Computed values

InGaZnO4 with an amorphous structure, reaction In-O + H2 → In-H + H-O of one molecule with one In-O bond, attack at In in 6-fold O coordination, breaking a typical 2.26 Å bond to O, which has 2 Zn and 2 In nearest neighbors and bond angles of 90°, 99° and 132° with that bond; r2SCAN+rVV10 (remark: a learned potential made the glass; reducing the cations instead may be far more favourable); ZPE(TS) − ZPE(free gas) − ZPE(empty glass) 0.15 eV
α-cristobalite SiO2(101) with 4.9 single silanols per nm², reaction O-AlMeCl* + OH → O-AlCl(OH)* + Me (ligand's substitution by a radical; following O-H* + AlMe2Cl → O-AlMeCl* + CH4; the grafted Al is bonded to one O and one OH of the surface), 1.63 nm² cell; r2SCAN+rVV10 (remark: the saddle may be that of another motion); zero-point vibrational energy (ZPVE) correction to the TS energy, relative to the separated reactants 0.08 eV